Computed values

crystal, system, functional, remark, O 1s core-level binding energy shift relative to the O average in the defect-free film [eV]
amorphous InGaZnO4 (cooled at 3 K/ps), "O atom (neighbours Zn at 1.95 Å (which has 4 O), In at 2.07 Å (5 O), In at 2.08 Å (4 O); 2.57 Å from the defect) at an O vacancy holding two H (charge 0; as two H on metals; the missing O was bonded to 2 In, 1 Ga and 1 Zn; nearest metals Ga at 1.7 Å, Zn at 2.0 Å, In at 2.2 Å, In at 2.6 Å and Zn at 3.3 Å)", LAK ΔSCF on r2SCAN geometries, not checked against measurements; a learned potential made the glass, 0.10